{"formula": "Ge at the coincidence interface of Rh(111) with O-terminated α-quartz SiO2(0001)", "case": "one solute atom per 0.81 nm², matched at 13:4 surface cells, rotated by 13.9°, SiO2 strained by -1.5% and -1.5%", "xc": "RPBE", "remark": "not checked against measurements; an idealized interface, with no sites tried inside the SiO2; may depend strongly on the coverage", "E_seg,min (from a bulk Rh substitutional site, negative if bound) [eV]": -1.19}
{"formula": "Ni at the coherent Rh(111)/Ru(0001) interface", "case": "replacing rhodium 3.3 Å away from the interface, one solute atom every 0.75 nm², ruthenium strained -0.6% and -0.6% to fit a 1:1 ratio of surface cells at 0° rotation", "xc": "r²SCAN", "remark": "not checked against measurements; an idealized interface, with no sites tried inside the Ru", "segregation energy relative to a substitutional site in bulk Rh (negative = favorable segregation) [eV]": -0.01}
{"formula": "Ru-doped Rh(111)/bilayer graphene coincidence interface", "case": "a single solute atom per 0.81 nm², 13:16 in-plane cell ratio, misoriented by 13.9°, graphene strained -1.6%/-1.6%", "xc": "rev-vdW-DF2", "remark": "not checked against measurements; an idealized interface, with no sites tried inside the graphene", "E_seg,min (from a bulk Rh substitutional site, negative if bound) [eV]": -0.11}
{"formula": "Mo at the coincidence interface of Rh(111) with bcc Ta(110)", "case": "one solute atom per 0.75 nm², matched at 6:5 surface cells, rotated by 19.5°, Ta strained by -0.4% and -2.4%", "xc": "r²SCAN", "remark": "not checked against measurements; an idealized interface, with no sites tried inside the Ta", "E_seg,min (from a bulk Rh substitutional site, negative if bound) [eV]": 0.11}
{"formula": "Ag at the Rh(111)/β-Si₃N₄(0001) coincidence interface", "case": "substitutional at the most loosely packed Rh site, 1.56 nm² per solute, 25:3 supercell matching, rotation 30°, in-plane strain in Si₃N₄ of 2% and 2%", "xc": "r²SCAN", "remark": "not checked against measurements; an idealized interface, with no sites tried inside the Si3N4", "segregation energy relative to a substitutional site in bulk Rh (negative = favorable segregation) [eV]": -1.00}
{"formula": "Ru segregant at the N-terminated Rh(111)/WC-type TaN(0001) coincidence interface", "case": "substitutional solute on the Rh sublattice at 0.8 Å from the interfacial plane, 1.00 nm² per solute, 16:13 supercell matching, rotation 13.9°, in-plane strain in TaN of 1.5% and 1.5%", "xc": "r²SCAN", "remark": "not checked against measurements; an idealized interface, with no sites tried inside the TaN", "segregation energy relative to a substitutional site in bulk Rh (negative = favorable segregation) [eV]": 0.03}
{"formula": "Ni at the Rh Σ3 (111)[1-10] symmetric tilt GB (fcc)", "case": "solute concentration at the boundary of 1 atom/0.75 nm²", "xc": "r²SCAN", "remark": "this method missed its lab check", "E_seg,min (from a bulk Rh substitutional site, negative if bound) [eV]": -0.05}
{"formula": "interfacial W at coincident Rh(111)/TiN(001)", "case": "one solute per 1.00 nm² of interface, lattice-matched at 16:11 surface cells with a 4.3° twist, mismatch strain of 2.4% and -0.8% taken up by TiN", "xc": "r²SCAN", "remark": "not checked against measurements; an idealized interface, with no sites tried inside the TiN", "E_seg,min (from a bulk Rh substitutional site, negative if bound) [eV]": -0.13}